DFT results

[r2SCAN] Mn2Fe3Pt2Ni3 (P4mm), (110) surface, 5.5 Å film (remark: not the ground state; doubtful): density of states within about 0.2 eV of the Fermi level = 0.584 states/eV per atom, spin polarisation near the Fermi level = -33.09 %
[HISS] YScAg4(100) (Cmmm), 5.1 Å thick layer: density of states within about 0.2 eV of the Fermi level = 0.585 states/eV per atom
[PBEsol] ScInAl, (11-20) film, about 14 Å thick: density of states within about 0.2 eV of the Fermi level = 0.515 states/eV per atom
[r2SCAN] Au3Ag2In(11-20) (P-6m2), 7.4 Å thick layer: density of states within about 0.2 eV of the Fermi level = 0.320 states/eV per atom
[PBEsol] Mg2BiN (R-3m), (11-20) surface, 8.2 Å film: density of states within about 0.2 eV of the Fermi level = 0.430 states/eV per atom
[r2SCAN] ScZrRu2(110) (Fm-3m), 9.0 Å thick layer: density of states within about 0.2 eV of the Fermi level = 0.845 states/eV per atom
[PBEsol+SOC] MnIrCoAl(110) (F-43m), 4.1 Å thick layer: density of states within about 0.2 eV of the Fermi level = 1.196 states/eV per atom, largest spin moment on one atom = 2.896 μB, largest orbital moment on one atom, in size = 0.071 μB
[LDA] Ta2Au (Fmmm): density of states within about 0.2 eV of the Fermi level = 0.629 states/eV per atom, mean Fermi velocity = 5.017 10⁵ m/s